At the transition-state theory on ωB97M-V//r2SCAN+rVV10 level, the reaction O-H* + AlEt3 → O-AlEt2* + C2H6 (AlEt3 = triethylaluminium) on OH-terminated amorphous SiO$_2$ (4.1 OH nm⁻²) (1.45 nm² surface unit cell, gas-phase pressure of 10 Pa) (remark: r2SCAN+rVV10 missed its lab check on sticking probabilities; one patch of a glass that a learned potential made; the slab has a lower form) shows a log10 of the net rate per site in s⁻¹, ignoring competing reactions (150 °C) of 4.4, a log10 of the net rate per site in s⁻¹, ignoring competing reactions (250 °C) of 4.3, a log10 of the net rate per site in s⁻¹, ignoring competing reactions (350 °C) of 4.2 and a log10 of the net rate per site in s⁻¹, ignoring competing reactions (450 °C) of 3.7.